Computed values

compound & symmetry & system & theory & result \\
\hline
Ag2BaGeSe2Te2 & Fmm2 & in the BaAg2SiSe2Te2 lattice & HSE06 hybrid DFT & mean NN distance 2.647 Å; mean distance between the germanium site and the 4 closest atoms 2.459 Å \\
Hf-Zr-Pt-In compound HfZrPt12In2 & I4/mmm & (110) plane strained biaxially by +4.5%, remaining dimensions unchanged & r2SCAN meta-GGA & mean NN distance 2.861 Å; shortest bond length from In to its first coordination sphere 2.909 Å; maximum first-shell bond length around indium 3.021 Å \\
zirconium cobalt nickel silicide Zr4Co3NiSi4 & Pm & [010]–[001] shear strain: +2.25% & r2SCAN meta-GGA & mean NN distance 2.440 Å; shortest bond length from Ni to its first coordination sphere 2.318 Å; maximum first-shell bond length around nickel 2.533 Å \\
CuTiSiP & P4/nmm & in the ZrCuSiP lattice & r2SCAN meta-GGA & mean NN distance 2.543 Å; mean distance between the titanium site and the 12 closest atoms 2.889 Å \\
Ag-In-Sn compound Ag3In4Sn & P4mm & in the Ni3In4Sn lattice & r2SCAN meta-GGA & mean NN distance 2.856 Å; mean first-shell distance ⟨R⟩ for the Ag site 2.895 Å \\
Hf6NO & P-3 & (0001) plane strained biaxially by +2%, remaining dimensions unchanged & r2SCAN meta-GGA & mean NN distance 2.254 Å; shortest bond length from N to its first coordination sphere 2.239 Å; maximum first-shell bond length around nitrogen 2.261 Å \\
strontium manganese oxide SrMn3O4 & P4/mmm & in the SrCu3O4 lattice & r2SCAN meta-GGA & mean NN distance 2.009 Å; mean distance between the manganese site and the 4 closest atoms 1.927 Å \\
Sc5Pt4Mg & P4/mmm & on the lattice of Sc5Pt4Zn & r2SCAN meta-GGA & mean NN distance 2.831 Å; mean distance between the magnesium site and the 14 closest atoms 3.138 Å \\
CdPbSSe & R3m & on the lattice of MgPbSSe & DFT (PBEsol) & mean NN distance 2.774 Å; mean distance between the cadmium site and the 6 closest atoms 2.743 Å \\
Sr2CuGaO3S & P4/nmm & +3.6% shear strain between [001] and [110] & HSE06 hybrid DFT & mean NN distance 2.179 Å; shortest bond length from O to its first coordination sphere 1.874 Å; maximum first-shell bond length around oxygen 1.974 Å \\
ZnCuS2O8 & C2/m & (001) plane strained biaxially by +2.25%, remaining dimensions unchanged & HSE06 hybrid DFT & mean NN distance 1.551 Å; shortest bond length from O to its first coordination sphere 1.459 Å; maximum first-shell bond length around oxygen 1.487 Å \\
Mo-Ir-Pt-Ag compound Mo4Ir2PtAg & Pmm2 & (001) plane strained biaxially by +2.25%, remaining dimensions unchanged & r2SCAN meta-GGA & mean NN distance 2.787 Å; shortest bond length from Mo to its first coordination sphere 2.754 Å; maximum first-shell bond length around molybdenum 2.898 Å \\